When a bilayer of MoSiGeN4 (N-Si-N-Mo-N-Ge-N from the bottom) on MoSiGeN4 (N-Ge-N-Mo-N-Si-N from the bottom) midway between AbBcBbA BcCaCcB and AbBcBbA CaAbAaC stacking (sites lettered from the bottom, anions in capitals) is calculated with rev-vdW-DF2 (remark: not checked against measurements), the energy difference from the AbBcBbA BcCaCcB stacking is 13.14 meV per unit cell and the distance from the top atomic plane of the lower layer to the bottom atomic plane of the upper layer is 3.080 Å.
When an O atom (neighbours Zn at 1.93 Å (which has 4 O), Zn at 1.96 Å (4 O), Zn at 1.99 Å (4 O), Zn at 2.04 Å (4 O)) in amorphous InGaZnO_x (In/Ga/Zn molar ratio 1/3/6) (quenched sample no. 6, free of defects, convolved with a 1 eV broadening function, energies calibrated on the observed peak of ZnO) is calculated with LAK with a full core hole on r²SCAN geometries (remark: such values missed their lab check; a learned potential made the glass), the onset energy of the oxygen K-edge NEXAFS spectrum at the 0.25 Mb level is 532.27 eV, the center of mass of the O K-edge XAS spectrum between 528 and 548 eV is 538.77 eV, the oxygen K-edge absorption peak energy (1st of 3 peaks) is 534.2 eV, the energy position of oxygen K-edge XANES peak 2 of 3 is 540.4 eV and the O K-edge XAS peak energy E_peak (3rd of 3) is 543.4 eV.
We ran r²SCAN on an O atom (bonded to 1 In and 3 Zn; 3.29 Å from the defect) at an O vacancy (charge 0; the missing O was bonded to 1 In and 3 Zn; nearest metals Zn at 1.7 Å, In at 1.8 Å, Zn at 2.1 Å, Zn at 2.2 Å and Zn at 3.2 Å) in amorphous In-Zn oxide (In:Zn = 1:5) (remark: such values missed their lab check; a learned potential made the glass; includes a lasting rearrangement of the glass) and found that its nuclear quadrupole coupling constant C_Q of ¹⁷O is -1.93 MHz and its EFG tensor asymmetry is 0.27.
When an O atom (bonded to 1 Ga and 3 Zn; 2.87 Å from the defect) at interstitial H (charge +1; as a hydroxyl; nearest metals Zn at 2.3 Å, Zn at 2.4 Å, Zn at 2.6 Å, In at 2.8 Å and Zn at 3.0 Å) in amorphous In-Ga-Zn oxide (In:Ga:Zn = 5:1:3) is calculated with r²SCAN (remark: not checked against measurements; a learned potential made the glass; without the cell's charged background, about 0.2 eV higher per unit of positive charge; with the core hole its sign may differ), the initial-state ΔBE(O 1s) vs. the O mean in the defect-free film is 0.09 eV and the defect-induced initial-state shift in the O 1s binding energy of the same atom is 0.08 eV.
We ran HSE06 on r²SCAN geometries on GaAlAs2 (P-4m2) with Si on 12.5% of the Ga sites (1.4×10²¹ cm⁻³) (ordered alloy, periodic array of neutral dopants, at the undoped r2SCAN lattice, no spin-orbit coupling) (remark: not checked against measurements; the sampled k-points may miss some valleys) and found that its height of the Fermi level above the conduction band bottom is 0.491 eV.
When an unsaturated bond on a Si atom bonded to three N atoms, close to the interface of Si3N4 on the polar faces of Al0.25Ga0.75N (5.1 Å into the amorphous Si3N4 from interface 2, the N face, (000-1), of Al0.25Ga0.75N against Si3N4, total charge 0, reaction: among the atoms of Si-H + NH3, a step that breaks Si-H, Si-H and N-H and forms Si-H, Si-H and H-N) is calculated with r²SCAN (remark: one path at one site in one model; a more direct path may be much lower; only H's modes are counted, with one too many at the saddle; not checked against measurements), the zero-point energy correction to the forward activation energy, with hydrogen is -0.088 eV, the ZPE correction to the forward barrier (D) is -0.062 eV, the ΔZPE of the reverse barrier with hydrogen is -0.088 eV, the zero-point shift of the backward barrier, ²H is -0.062 eV, the zero-point energy contribution to ΔE of reaction, with hydrogen is 0.000 eV and the zero-point energy contribution to ΔE of reaction, with deuterium is 0.000 eV.
When a vacuum-separated HfO2 (001) slab containing 6 cation layers and constructed from the monoclinic structure (space group P21/c) (p(2×1), clean surfaces, 1 substitutional Al at Hf sites with 1 F at O sites per 53 Å² cell, dopants in the second cation layer from the surface) is calculated with r²SCAN on r²SCAN+rVV10 geometries (remark: the same calculation in r2SCAN+rVV10 missed its lab check), the solute segregation energy E_segr from the film's mid-thickness (negative for favourable segregation) is -0.279 eV per Al.
We ran r²SCAN+rVV10 on the reaction SiH3* → SiH2* + H* (decomposition of an adsorbed fragment; the group's H moves to a surface Ge atom that is three or more bonds from its site, and its Si atom bonds to a surface Ge atom that is two bonds from its site) at the two atoms of one dimer (Ge-SiH3 and Sn-H) on Ge(001)-(2×1), bare except at the reaction site (surface cell area 2.56 nm²) (remark: a bare dimer is flat rather than buckled in some state) and found that its d(H-Ge) of the new bond, product is 1.54 Å and its d(Si-Ge) of the new bond, product is 2.46 Å.
We ran DD-r²SCAN on a Re dopant on a Ga site (Re_Ga) in zinc-blende GaP [F-43m] (most stable configuration of each charge state) (remark: not checked against measurements) and found that its relaxation volume in charge state +1 with the Fermi level at the valence band maximum is 0.9 Å3, its relaxation volume for q = +1, EF at the CBM is -2.0 Å3, its rate of change of the formation energy with equibiaxial tensile strain in (001), charge +1, Fermi level at the top of the valence band is -6 meV/% and its strain sensitivity of the charged-state formation energy at the VBM, q = +1, uniaxial tensile stress along [110], signed per unit tensile strain is -3 meV/%.
We ran optB88-vdW//rev-vdW-DF2 on the reaction H2* → 2 H* on Al/Ir-terminated IrAl(110) precovered with 8.8 CH3 per nm² (1.02 nm² cell) (remark: the same calculation in rev-vdW-DF2 missed its lab check on clean surfaces' barriers; the barrier may be too low, as DFT didn't follow the whole path; the clean surface's value is doubtful; it binds differently on the clean surface) and found that its TS energy shift, covered minus clean surface, gas-referenced is 1.29 eV.
When Ni substituting for Si at the coherent interface of C54 TiSi2(001) with O-terminated α-quartz SiO2(0001) (substituting for Si 1.3 Å from the interface plane, one solute atom per 0.59 nm², matched at 1:1 surface cells, rotated by 0.1°, SiO2 strained by -2.9% and -3.4%, with a the shortest axis and c the longest) is calculated with r²SCAN (remark: not checked against measurements; an idealized interface, with no sites tried inside the SiO2), the segregation energy relative to a substitutional site in bulk TiSi2 (negative = favorable segregation) is -1.36 eV.
We ran PBEsol ΔSCF on HSE06 geometries on an O atom (bonded to 2 Si at 1.62 to 1.64 Å with an angle of 132°; 4.2 Å from the defect's centre; 0.9 Å into the amorphous SiO2 from the Si0.75Ge0.25/SiO2 interface at the channel's upper face) at a Si vacancy with added 2 H (charge 0; 2.5 Å into the Si0.75Ge0.25 from the Si0.75Ge0.25/SiO2 interface at the channel's upper face) in a stack of HfO2/SiO2 on (001) Si0.75Ge0.25 coherently strained to silicon (remark: atoms' shifts narrowly missed their lab check; one small model of the interface; the alloy is an ordered stand-in) and found that its ΔBE (O 1s, same atom, with defect minus without) is -0.02 eV, its initial-state part of the defect-induced O 1s BE shift (same atom, with vs. without the defect) is -0.01 eV and its contribution of final-state screening to the oxygen 1s XPS shift compared with the same atom without the defect is -0.01 eV.
When β-Si3N4(10-10) with 4.5 NH2 and 4.5 NH per nm², after adsorbing 1.5 HCl per nm² (1.32 nm² cell) is calculated with RPBE//r²SCAN+rVV10, the change in the vacuum level from the unmodified surface, with potentials aligned deep in the slab is 0.90 eV.
When a primary knock-on oxygen atom in HfO2 (baddeleyite-type monoclinic cell, a < b < c, β = 99°, recoil atom bonded to 3 Hf, 192-atom supercell at 0 K, PKA direction [-0.48 0.21 1], 46° off the direction to a bonded neighbour, impact parameter 1.1 Å to the O atom 2.5 Å ahead, single trajectory, PKA energy 88.7 eV) is calculated with r²SCAN (remark: not checked against measurements), the stored energy E_stored of the displacement damage after structural relaxation is 5.07 eV.
We ran G0W0@ωB97X-D3(BJ)//ωB97X-D3(BJ) on gaseous GaFI2 (name: fluorodiiodogallium) and found that its EB of occupied level 1 (numbered from the HOMO, degenerate levels grouped) is 10.4 eV.
When the reaction O-H* + Ta(NMe2)5 → O-Ta(NMe2)4* + HNMe2 (first ligand exchange) on amorphous SiO2 with 4.1 OH per nm² (1.45 nm² cell) is calculated with rev-vdW-DF2//r²SCAN+rVV10 (remark: r2SCAN+rVV10 missed its lab check on barriers; a barrierless path may exist; a lower path may exist; one patch of a glass that a learned potential made), the reaction barrier with respect to the adsorbed initial state is 0.02 eV, the ΔE‡ relative to separated reactants is -1.16 eV, the Ea,rev (from adsorbed products) is 0.58 eV and the maximum rise in energy from any state to a later one on the full reaction and desorption profile is 0.35 eV.
When an O atom (bonded to 4 In; 3.87 Å from the defect) at an O vacancy (charge +2; the missing O was bonded to 1 In and 2 Ga; nearest metals Ga at 2.1 Å, Ga at 2.2 Å, In at 2.8 Å, In at 3.4 Å and In at 3.5 Å) in amorphous InGaZnO_x (In/Ga/Zn molar ratio 3/1/1) is calculated with LAK on r²SCAN geometries (remark: such values missed their lab check; a learned potential made the glass), the nuclear quadrupole coupling constant C_Q of ¹⁷O is 1.80 MHz.
When a vanadium dopant on a Ga site in monoclinic Ga2O3 (Ga site, CN = 6 (O), d_avg = 2.00 Å, M = 0 μB (q = +2), 1 μB (q = +1), metastable at q = +2) is calculated with HISS + one-dimensional multiphonon theory with HSE06 coupling (remark: the host also self-traps holes; other routes probably dominate; the repulsion is overstated; such values missed their lab check badly, and real capture can be far faster), the hole trapping cross-section at 300 K, direct multiphonon mechanism, trap charge +1 before capture is 1.1e-21 cm².
When substitutional Au neighboring an O interstitial defect (Au_Si–O_i) in diamond cubic Si [Fd-3m] (total magnetic moment 1 μB for q = 0 and 0 μB for q = -1) is calculated with DD-r²SCAN (remark: such barriers missed their lab check, and real ones can be far lower), the classical barrier to electron trapping by the defect in charge state 0, from configuration-coordinate curves is 0.25 eV, the Eb (Marcus), electron capture, q = 0 is 0.20 eV and the Marcus hole-capture barrier, q = -1 is 0.72 eV.
We ran rev-vdW-DF2 on an interstitial oxygen impurity just beneath the (10-10) face of ruthenium (10.1 O/nm² adlayer (7 per cell), weakest-bound atom placed in its most stable position at most 2.15 Å beneath the surface, all others adsorbed) and found that its max. host atom displacement (combined effect of all O in the cell) is 0.46 Å and its substrate deformation energy per supercell caused by all its O atoms is 2.64 eV.
We ran ωB97M-V/SMD//B3LYP-D4 on the aqueous cleavage of the Si-C bond of SiF3-CH2SiH3 (a cluster model of SiC or SiCO) by water (helped by ethylenediamine) (associative attack at 1 molar etchant, with 3 more water molecules included explicitly) (remark: this method missed its lab check) and found that its ΔEel(separated reactants → product complex) is -183.9 kJ/mol.
We ran r²SCAN+rVV10 on rescaled r²SCAN geometries on O migration by the interstitial mechanism in NiSi [Pnma] (remark: not checked against measurements) and found that its classical migration barrier in the [010] direction (no zero-point correction) is 0.51 eV and its ZPE-corrected migration barrier in the [010] direction (ZPE from r2SCAN) is 0.48 eV.
We ran DD-PBE0 on HSE06 geometries on Li on Zn's site next to S on O's site in wurtzite ZnO [P63mc] (charge 0, spin 1/2, about Cs symmetry) (remark: this charge is never the stable one) and found that its total net spin on lithium atoms is 0.03 electrons, its total net spin on oxygen atoms is 0.33 electrons, its total net spin on sulfur atoms is 0.59 electrons and its total net spin on zinc atoms is 0.05 electrons.
We ran HSE on a Mo interstitial defect (Mo_i) in rhombohedral Bi2Te3 (remark: a lower state may be missing; spin-orbit coupling matters here, and is left out; a less sure level; less sure for a partly filled d or f shell; this method missed its lab check) and found that its trap level Et − Ev (+3/+1) is 0.83 eV, its trap depth Ec − Et (+3/+1) is 0.03 eV, its trap level Et − Ev (+1/0) is 0.84 eV and its trap depth Ec − Et (+1/0) is 0.03 eV.
When C in place of one Si atom in the top plane of the Si-terminated ZrSi2(021) surface (axes c < a < b) is calculated with rev-vdW-DF2, the d_min(C–Zr) is 2.35 Å.
We ran r²SCAN on Ca on Ga's site near the interface of Al2O3 on GaN(0001) (3.3 Å into the GaN from interface 1, the Ga face, (0001), of GaN against Al2O3) (remark: one site in one model; a metastable level in HSE06; involves a charge at which the stack's own anions bond to each other; the same calculation in HSE06 missed its lab check) and found that its thermodynamic charge transition level ε(+1/0) referenced to the GaN valence band maximum is 0.02 eV.
When interstitial B in ZnInGaO4 [R3m] (ordered model, charge +3, no free-carrier scattering, 1e20 defects/cm³, averaged over directions) is calculated with r²SCAN + T-matrix and Boltzmann transport (remark: this method missed its lab check on dopants that give free carriers; the defect's scattering is probably a little low; the real, disordered material conducts heat much less well), the κL at 200 K is 20.8 W m⁻¹ K⁻¹, the κL at 400 K is 11.1 W m⁻¹ K⁻¹ and the κL at 600 K is 7.72 W m⁻¹ K⁻¹.
We ran r²SCAN on an O atom (bonded to 1 In and 2 Ga; 3.11 Å from the defect) at an O vacancy (charge 0; the missing O was bonded to 1 In and 2 Ga; nearest metals In at 1.7 Å, Ga at 1.8 Å, Ga at 2.8 Å, Ga at 3.1 Å and In at 3.3 Å) in amorphous InGaO_x (In/Ga = 1/2) (remark: not checked against measurements; a learned potential made the glass; includes a lasting rearrangement of the glass; with the core hole its sign may differ) and found that its initial-state ΔBE(O 1s) vs. the O mean in the defect-free film is 0.18 eV and its defect-induced initial-state shift in the O 1s binding energy of the same atom is -0.08 eV.
When the gas-phase dissociative electron attachment e⁻ + InCl(NEt2) → InCl + NEt2⁻ is calculated with CCSD(T)//ωB97X-D3(BJ) (remark: not checked against measurements), the 0 K thermochemical limit for the reaction is -0.20 eV.
We ran r²SCAN+rVV10 on SiMe4 adsorbed on hydroxylated bixbyite In2O3(111), with 3.4 bridging OH per nm² (adsorbed without dissociation, 0.56/nm²) and found that its nearest nonbonded approach of adsorbate H to surface In is 2.67 Å.
We ran HSE06 on r²SCAN+rVV10 geometries on wurtzite AlN with Mg on 8.33% of the cation sites and Ti on 8.33% of the cation sites ((0001) film at -2% biaxial strain, one quasi-random Al40Mg4Ti4N48 cell, lowest unconstrained path found for polarization reversal in 48 formula units) (remark: not checked against measurements) and found that its ferroelectric switching barrier is 84.0 meV per formula unit.
We ran RPBE//rev-vdW-DF2 on CCHCHCHCHC(ads) → CCHCHCHCC(ads) + H(ads) on the Pt(111) surface (remark: not checked against measurements) and found that its energy of reaction with all species adsorbed separately is 0.56 eV.